Q: What does r2SCAN give for monoclinic Pb4 S2 Se1 Te1 in C2?
A: The a-axis lattice constant is 8.762 Å, the lattice parameter b is 8.977 Å and the length of lattice vector c is 7.530 Å.

Task: estimate the HSE06 result for a (100) film of VZnGa2 (about 9 Å thick, with Ti for the outermost V) (remark: doubtful).
Answer: E_vac − E_F 4.37 eV

Task: estimate the r2SCAN result for Pd4Bi4Te3Se in R3.
Answer: formation energy per atom -0.36 eV atom⁻¹

Q: What does vdW-DF3-opt1 give for the (001) facet of monoclinic As1 Sn3 Te2 in C2/m (19.7 Å film)?
A: The E_vac − E_F is 4.79 eV.

Task: estimate the N12 result for nitrogen on the carbon site in hexagonal C2 S1 Sc4 Se1 in P-6m2 (1 in 8).
Answer: DOS within ~0.4 eV of E_F 0.188 states/eV per atom

Q: What does HSE06 give for a neutral As-on-Al antisite (next to 2 As and 2 Sb) in InAl3As3Sb in C2 (48-atom cell, from the pure elements) (remark: doubtful: it includes the strain energy of another functional's geometry)?
A: The E_f is 2.24 eV.

Task: estimate the r2SCAN result for a neutral zinc-site vacancy in tetragonal La1 Pt2 Zn4 in P4_2/mnm (28-atom cell, from the pure elements).
Answer: E_f 1.31 eV

Task: estimate the r2SCAN result for monoclinic F7 Sr1 Ta1 in P2_1/m.
Answer: atomic volume 13.1 Å³ per atom